Calculated properties

TaNb3CN (space group Cm) (in the unit cell of TaMo3CN) was studied in r²SCAN, where its mean distance to the nearest neighbour equals 2.118 Å and its mean distance from the Nb site to its 3 nearest neighbours equals 2.131 Å.
Mg2BeS3 (space group Cc) (+1.5% shear strain between [010] and [001]) was studied in r²SCAN, where its mean distance to the nearest neighbour equals 2.232 Å, its shortest distance from S to its first shell of neighbours equals 2.124 Å and its longest distance from S to its first shell of neighbours equals 2.187 Å.
Within HSE, Cs2LiInCl6 (space group P-3m1) (uniaxial strain ∥ [1-100]: +1.5%, transverse dimensions constant) is found to have a mean distance to the nearest neighbour of 2.770 Å, a shortest distance from Cl to its first shell of neighbours of 2.523 Å and a longest distance from Cl to its first shell of neighbours of 2.595 Å.
Within r²SCAN, LaZnInGa2 (space group Imm2) (in the unit cell of LaAuInGa2) is found to have a mean distance to the nearest neighbour of 2.726 Å and a mean distance from the Zn site to its 5 nearest neighbours of 2.635 Å.
RhZnCu4 (space group F-43m) (in the unit cell of RhAuCu4) was studied in r²SCAN, where its mean distance to the nearest neighbour equals 2.521 Å and its mean distance from the Zn site to its 16 nearest neighbours equals 2.827 Å.
Within r²SCAN, rutile-type ruthenium dioxide (applied [100]–[001] shear of +3.38%) is found to have a mean distance to the nearest neighbour of 1.935 Å, a shortest distance from O to its first shell of neighbours of 1.935 Å and a longest distance from O to its first shell of neighbours of 1.993 Å.
Within GGA-PBEsol, Ba2ZrGeO6 (space group Fm-3m) (in the unit cell of Ba2ZrSnO6) is found to have a mean distance to the nearest neighbour of 2.201 Å and a mean distance from the Ge site to its 6 nearest neighbours of 2.000 Å.
LiCuInAlTe4 (space group I-4) (uniaxial strain ∥ [110]: +3%, transverse dimensions constant) was studied in r²SCAN, where its mean distance to the nearest neighbour equals 2.674 Å, its shortest distance from Cu to its first shell of neighbours equals 2.618 Å and its longest distance from Cu to its first shell of neighbours equals 2.655 Å.
wurtzite aluminum nitride (applied [1-100]–[11-20] shear of +4.5%) was studied in r²SCAN, where its mean distance to the nearest neighbour equals 1.879 Å, its shortest distance from Al to its first shell of neighbours equals 1.879 Å and its longest distance from Al to its first shell of neighbours equals 1.899 Å.
Within r²SCAN, HfV5 (space group P-3m1) (in the unit cell of NbV5) is found to have a mean distance to the nearest neighbour of 2.506 Å and a mean distance from the Hf site to its 8 nearest neighbours of 2.682 Å.
Within r²SCAN, orthorhombic chromium monoboride (applied [001]–[010] shear of +1.5%) is found to have a mean distance to the nearest neighbour of 1.952 Å, a shortest distance from B to its first shell of neighbours of 1.762 Å and a longest distance from B to its first shell of neighbours of 1.778 Å.
Within r²SCAN, Ta3V2W (space group Cmmm) (in the unit cell of Ta3Nb2W) is found to have a mean distance to the nearest neighbour of 2.805 Å and a mean distance from the V site to its 8 nearest neighbours of 2.839 Å.
cadmium silicon phosphide (space group Pna21) (in the unit cell of ZnSiP2) was studied in HSE, where its mean distance to the nearest neighbour equals 2.245 Å and its mean distance from the Cd site to its 4 nearest neighbours equals 2.465 Å.
CdI2-type hafnium diselenide (applied [1-100]–[11-20] shear of +3.6%) was studied in r2SCAN+rVV10, where its mean distance to the nearest neighbour equals 2.651 Å, its shortest distance from Se to its first shell of neighbours equals 2.651 Å and its longest distance from Se to its first shell of neighbours equals 2.682 Å.
Hf2RuRh (space group Fm-3m) (in the unit cell of Ti2RuRh) was studied in r²SCAN, where its mean distance to the nearest neighbour equals 2.663 Å and its mean distance from the Hf site to its 8 nearest neighbours equals 2.663 Å.
Within GGA-PBEsol, MgY4Se7 (space group Cm) (uniaxial strain ∥ [010]: +3%, transverse dimensions constant) is found to have a mean distance to the nearest neighbour of 2.783 Å, a shortest distance from Mg to its first shell of neighbours of 2.681 Å and a longest distance from Mg to its first shell of neighbours of 2.798 Å.